Within PET-OMAD-S (machine-learned potential), CuAlSnSe4 (space group I-4, no. 82) (-1% biaxial strain parallel to (001)) (remark: without LO-TO splitting) is found to have a top zone-centre optical mode of 350 cm^-1.
Within LDA, copper gallium telluride (space group R-3m, no. 166) is found to have an atomic volume of 21.1 A^3/atom.
ordered Hg0.75Zn0.25Se0.25S0.25Te0.5 (space group Amm2, no. 38) was studied in r2SCAN, where its theoretical band-gap energy equals 0.00 eV.
Nb3Ru4Cu (space group I4/mmm, no. 139) was studied in LDA, where its density of states N(E) averaged over approximately EF ± 0.2 eV equals 0.372 states/eV per atom.